Ge2SeTe (R3m), -1.5% uniaxial strain along [1-100] by DFT-LDA => softest optical mode frequency at q = 0 (negative if unstable) 58.91 1/cm
rubidium yttrium bromide (Rb<sub>3</sub>YBr<sub>6</sub>) (R-3, No. 148) by r²SCAN => softest optical mode frequency at q = 0 (negative if unstable) 34.65 1/cm, mean electronic dielectric constant ε<sub>∞</sub> 2.575, orientationally averaged refractive index in the long-wavelength limit 1.605, optical birefringence (extraordinary minus ordinary) 0.012